DFT results

At the HSEsol level, gold substituting for hafnium (AuHf) in m-HfO$_2$ (lowest formation energy configuration for each q) (remark: not checked against measurements) shows a (2+/+) charge transition level above the VBM of 0.21 eV, a pressure coefficient of the (+2/+1) transition level relative to the valence band maximum of 12 meV/GPa and a shift per unit pressure of the (+2/+1) trap depth measured from the conduction band edge, E$_C$ − E$_T$ of 0 meV/GPa.